ordered Hf0.5Ti0.5O2 in Cmmm; DFT (PBEsol); relative total energy (P4/mmm phase taken as zero) -123.9 meV atom⁻¹
Sr2SnTiO6 in P4/mmm, initial space group P4mm; DFT-LDA (remark: doubtful: it includes the strain energy of another functional's geometry); relative total energy (P4/mmm phase taken as zero) -0.03 meV atom⁻¹
CaPbZr2O6 in Amm2; DFT (PBE) (remark: doubtful: it includes the strain energy of another functional's geometry); relative total energy (P4/mmm phase taken as zero) -65.83 meV atom⁻¹
PbSn in R-3m, started as R3m; PW91 (remark: doubtful: it includes the strain energy of another functional's geometry); relative total energy (P4/mmm phase taken as zero) -6.35 meV atom⁻¹